DFT results

Compound & Symmetry & Case & Functional & Remark & Result \\
\hline
NiAl & Pm-3m & K migration by the vacancy mechanism, on Ni's site, paired with a vacancy of Ni & r2SCAN meta-GGA & not checked against measurements; an upper bound; activation energies built on it missed their lab check & migration barrier (in all three dimensions) 2.85 eV; top of the highest hop in which the guest moves (above the lowest guest-vacancy pair) 0.21 eV \\
cubic BAs & - & interstitial Br diffusion, path: the lowest for long-range travel, charge +1 & r2SCAN meta-GGA & an unconfirmed saddle; not checked against measurements & migration barrier 1.11 eV; migration volume (positive if pressure raises the barrier) 0.9 Å³; slope of the migration barrier with tensile biaxial strain in the (001) plane (minimum over orientations) -123 meV/%; slope of the migration barrier with tensile biaxial strain in the (001) plane (maximum over orientations) 209 meV/%; slope of the migration barrier with tensile strain under uniaxial stress along [110] (minimum over orientations) -60 meV/%; slope of the migration barrier with tensile strain under uniaxial stress along [110] (maximum over orientations) 111 meV/% \\
Cu & Fm-3m & Bi migration by the vacancy mechanism, on Cu's site, paired with a vacancy of Cu & r2SCAN meta-GGA & not checked against measurements & migration barrier (in all three dimensions) 0.92 eV; top of the highest hop in which the guest moves (above the lowest guest-vacancy pair) 0.31 eV; solute-vacancy binding energy (positive if they attract) 0.63 eV \\
RhAl & Pm-3m & Ir migration by the vacancy mechanism, on Rh's site, paired with a vacancy of Rh & optB86b-vdW on r²SCAN geometries & not checked against measurements; activation energies built on it missed their lab check & migration barrier (in all three dimensions) 4.03 eV; top of the highest hop in which the guest moves (above the lowest guest-vacancy pair) 4.03 eV \\
diffusion of the pair of substitutional Al and a vacancy on Ti sites along the Σ5 (210)[001] symmetric tilt grain boundary in rock-salt TiN & - & - & RPBE & not checked against measurements & migration barrier (along [001]) 3.36 eV; migration barrier (along [1-20]) 3.36 eV; migration barrier in the easiest direction minus the bulk's -0.12 eV; migration barrier in the easiest direction minus the bulk's, plus the segregation energy -0.70 eV \\
niobium carbide NbC & #225 & Ta diffusing by the vacancy mechanism, on Nb's site, paired with a vacancy of Nb & optB86b-vdW on r²SCAN geometries & not checked against measurements; activation energies built on it missed their lab check & migration barrier (in all three dimensions) 5.34 eV; top of the highest hop in which the guest moves (above the lowest guest-vacancy pair) 5.34 eV \\
tantalum nitride Ta2N & #162 & Y diffusing by the vacancy mechanism, on Ta's site, paired with a vacancy of Ta & optB86b-vdW on r²SCAN geometries & not checked against measurements; activation energies built on it missed their lab check & migration barrier (within the (001) plane) 3.56 eV; upper bound on the migration barrier (in all three dimensions) 4.11 eV; top of the highest hop in which the guest moves (above the lowest guest-vacancy pair) 2.31 eV \\
diffusion of the substitutional Cl–Ir-vacancy pair along the Σ3 (112)[1-10] STGB of CsCl-type IrAl & - & - & r2SCAN meta-GGA & not checked against measurements; a lower path may exist & migration barrier (along [1-10]) 5.14 eV \\